Calculated properties

We ran HSE06 on r2SCAN+rVV10 geometries on AlN, layered hexagonal, buckling suppressed by constraint, Er dopant on 33.3% of cation sites (stress-free, one quasi-random Al32Er16N48 cell) (remark: not checked against measurements) and found that its relative energy (wurtzite phase = 0) is 200.8 meV per formula unit. When cubic zinc-blende Al0.75Sc0.25N with Ge substituted on 6.25% of the cation sites and 2.08% of the cation sites left vacant for charge compensation (stress-free, one quasi-random Al32Sc12Ge3N48 cell) is calculated with r2SCAN+rVV10 (remark: not checked against measurements), the relative energy (wurtzite phase = 0) is 100.0 meV per formula unit.